First-principles data

PET-OMAD-S (machine-learned potential) run on monoclinic Hf₂SiGe₃ in C2 finished: G_VRH = 82.90 GPa, isotropic Young's modulus in the Voigt–Reuss–Hill (VRH) scheme = 202.9 GPa, Poisson's ratio (Voigt–Reuss–Hill average) = 0.224, aggregate compressional wave velocity V_P = 4.857 km/s, transverse acoustic velocity v_T in polycrystalline form = 2.898 km/s, θ_D^el = 372.1 K